DFT results

compound, space group, system, functional, volume [Å³ per atom]
trigonal Zr2HfS2Se4, "P3m1, #156", -1.5% biaxial strain in the (0001) plane, rev-vdW-DF2, 23.6
orthorhombic Cu2HgSiSe2Te2, "Fmm2, #42", -, GGA-PBEsol, 24.7
SnB2VO6, R-3, -0.8% uniaxial strain along [0001], SevenNet-l3i5 (machine-learned potential), 11.0
Zr3CrAl2C2, P3m1, -, PET-OMat-S (machine-learned potential), 15.8
tetragonal Fe5Sn, "P4/mmm, #123", -, PET-OMat-S (machine-learned potential), 13.0
monoclinic Hf3CoBi, "P21/m, #11", -, HSE, 20.8
Y6FeAs2, P-62m, -, MACE-MPA-0 (machine-learned potential), 24.4
triclinic Cu2InAlSSe3, "P1, #1", -, r²SCAN, 22.2